Within PET-MAD-S 1.6+D3(BJ) (machine-learned potential), beryllium oxide [I4/m, tetragonal] (under biaxial strain of +3% in the (001) plane) is found to have an E(ε) − E(0) of 17.08 meV atom⁻¹ and a mean in-plane normal stress in the tension-positive convention of 11.16 GPa.